tetragonal CuGaSe2(110) with a cubic CdF2(111) overlayer, fit 2; r2SCAN+rVV10 with HSE06 band edges; valence band offset of CdF2 with respect to CuGaSe2: -4.44 eV; conduction band offset of CdF2 with respect to CuGaSe2: -0.583 eV